{"compound": "orthorhombic LaSeBr", "space_group": "Pnma, #62", "system": "temperature: 300", "method": "DFT (PBEsol)", "largest principal value of the PBEsol BTE lattice thermal conductivity tensor at room temperature [W/m·K]": 0.62, "phonon thermal conductivity κph in the direction where it is lowest, from the Boltzmann equation with the PBEsol functional at room temperature [W/m·K]": 0.56, "lattice thermal conductivity anisotropy κ_max/κ_min at room temperature (PBEsol, BTE)": 1.12, "κl,avg (300 K, isotopically pure, BTE, PBEsol) [W/m·K]": 0.58, "average fractional linewidth Γ/ω at room temperature from the phonon BTE with PBEsol force constants [%]": 7.9, "fraction of lattice thermal conductivity due to wave-like tunneling at room temperature from the Boltzmann transport equation with PBEsol [%]": 35}
{"compound": "trigonal ScAuBeS₃", "space_group": "P3m1, #156", "system": "temperature: 300", "method": "DFT (PBEsol)", "largest principal value of the PBEsol BTE lattice thermal conductivity tensor at room temperature [W/m·K]": 8.63, "κl,avg (300 K, isotopically pure, BTE, PBEsol) [W/m·K]": 6.59, "average fractional linewidth Γ/ω at room temperature from the phonon BTE with PBEsol force constants [%]": 3.0, "fraction of lattice thermal conductivity due to wave-like tunneling at room temperature from the Boltzmann transport equation with PBEsol [%]": 3, "four-phonon scattering fraction for heat-carrying phonons at room temperature (BTE, PBEsol) [%]": 11, "phonon mean free path at 50% cumulative lattice thermal conductivity at room temperature (BTE, PBEsol) [nm]": 17.0}
{"compound": "hexagonal RhNaO₂", "space_group": "P6₃/mmc, #194", "system": "temperature: 300", "method": "DFT (PBEsol)", "largest principal value of the PBEsol BTE lattice thermal conductivity tensor at room temperature [W/m·K]": 41.40, "lowest directional lattice thermal conductivity at room temperature (PBEsol) [W/m·K]": 6.41, "lattice thermal conductivity anisotropy ratio (max/min) at room temperature in PBEsol": 6.5, "κl,avg (300 K, isotopically pure, BTE, PBEsol) [W/m·K]": 29.78, "average fractional linewidth Γ/ω at room temperature from the phonon BTE with PBEsol force constants [%]": 0.9, "phonon mean free path at 50% cumulative lattice thermal conductivity at room temperature (BTE, PBEsol) [nm]": 43.8}
{"compound": "FrUTaO6", "space_group": "P21", "system": "temperature: 300", "method": "DFT (PBEsol)", "largest principal value of the PBEsol BTE lattice thermal conductivity tensor at room temperature [W/m·K]": 1.27, "κl,avg (300 K, isotopically pure, BTE, PBEsol) [W/m·K]": 1.21, "four-phonon scattering fraction for heat-carrying phonons at room temperature (BTE, PBEsol) [%]": 12, "phonon mean free path at 50% cumulative lattice thermal conductivity at room temperature (BTE, PBEsol) [nm]": 3.3, "PBEsol lattice thermal conductivity κa at room temperature from the Peierls–Boltzmann equation [W/m·K]": 1.25, "κL along b at room temperature (BTE, PBEsol) [W/m·K]": 1.27}
{"compound": "orthorhombic ScCsO₂", "space_group": "Pna2₁, #33", "system": "temperature: 300", "method": "DFT (PBEsol)", "largest principal value of the PBEsol BTE lattice thermal conductivity tensor at room temperature [W/m·K]": 1.27, "κl,avg (300 K, isotopically pure, BTE, PBEsol) [W/m·K]": 1.17, "four-phonon scattering fraction for heat-carrying phonons at room temperature (BTE, PBEsol) [%]": 22, "phonon mean free path at 50% cumulative lattice thermal conductivity at room temperature (BTE, PBEsol) [nm]": 1.3}
{"compound": "orthorhombic WZnLi₄N₄", "space_group": "Pmmn, #59", "system": "temperature: 300", "method": "DFT (PBEsol)", "largest principal value of the PBEsol BTE lattice thermal conductivity tensor at room temperature [W/m·K]": 11.22, "κl,avg (300 K, isotopically pure, BTE, PBEsol) [W/m·K]": 9.66, "four-phonon scattering fraction for heat-carrying phonons at room temperature (BTE, PBEsol) [%]": 5, "phonon mean free path at 50% cumulative lattice thermal conductivity at room temperature (BTE, PBEsol) [nm]": 64.4, "PBEsol lattice thermal conductivity κa at room temperature from the Peierls–Boltzmann equation [W/m·K]": 11.22, "κL along b at room temperature (BTE, PBEsol) [W/m·K]": 10.32}
{"compound": "trigonal PaLa₂KO₆", "space_group": "P3̄m1, #164", "system": "temperature: 300", "method": "DFT (PBEsol)", "largest principal value of the PBEsol BTE lattice thermal conductivity tensor at room temperature [W/m·K]": 6.10, "phonon thermal conductivity κph in the direction where it is lowest, from the Boltzmann equation with the PBEsol functional at room temperature [W/m·K]": 1.79, "lattice thermal conductivity anisotropy κ_max/κ_min at room temperature (PBEsol, BTE)": 3.40, "κl,avg (300 K, isotopically pure, BTE, PBEsol) [W/m·K]": 4.68, "average fractional linewidth Γ/ω at room temperature from the phonon BTE with PBEsol force constants [%]": 2.7, "fraction of lattice thermal conductivity due to wave-like tunneling at room temperature from the Boltzmann transport equation with PBEsol [%]": 8}
{"compound": "monoclinic Li₂TeO₄", "space_group": "C2/m, #12", "system": "temperature: 300", "method": "DFT (PBEsol)", "largest principal value of the PBEsol BTE lattice thermal conductivity tensor at room temperature [W/m·K]": 56.79, "lowest directional lattice thermal conductivity at room temperature (PBEsol) [W/m·K]": 10.47, "lattice thermal conductivity anisotropy ratio (max/min) at room temperature in PBEsol": 5.4, "κl,avg (300 K, isotopically pure, BTE, PBEsol) [W/m·K]": 30.06, "average fractional linewidth Γ/ω at room temperature from the phonon BTE with PBEsol force constants [%]": 1.4, "fraction of lattice thermal conductivity due to wave-like tunneling at room temperature from the Boltzmann transport equation with PBEsol [%]": 1}